First-principles data

formula & space group & method & formation enthalpy [eV atom⁻¹] \\
\hline
Au3AlO4 & Cccm & r²SCAN & -1.01 \\
Sr4SiSe2 & I-42d & r²SCAN & -1.48 \\
Al16Fe4Nb3Ti & P4/mmm & r²SCAN & -0.37 \\
Ni2SnO5 & C2/c & r²SCAN+U+rVV10 & -1.27 \\
BaBeC2O6 & C2 & HSE & -2.16 \\
Ca3Zn2O5 & Pmn21 & r²SCAN & -2.56 \\
CO4Tl4 & P-1 & r²SCAN & -0.98 \\
B2Cr5 & I4/mcm & r²SCAN & -0.06 \\
Al5Co2Cu6Se12 & P-4m2 & GGA-PBEsol & -0.47 \\
Ag3Bi3NiSc & P3m1 & r²SCAN+rVV10 & -0.22 \\
F4NiPd & P-421m & r²SCAN+U & -1.85 \\
BW4 & C2/m & r²SCAN & 0.01 \\
Ca3La2N4 & C2/m & r²SCAN & -1.19 \\
AuCAs & P-1 & r²SCAN+rVV10 & 0.06 \\
AlCu5O3S & P1 & r²SCAN+rVV10 & -1.09 \\
NaCaSb & Pnma & r²SCAN & -0.96 \\